Simulation summary

Compound  Space group  System  Functional  Remark  Site spin magnetisation (Voronoi-cell integration) [electrons]
monoclinic HfO2  P21/c  Lu on Hf's site next to Lu on Hf's site, charge -1, spin 1/2, about C1 symmetry, nucleus: Lu with 7 O at 2.15 to 2.32 Å, part of the defect, 2.3 Å from the atom with the most spin  r2SCAN on HSE06 geometries  this charge is never the stable one  0.007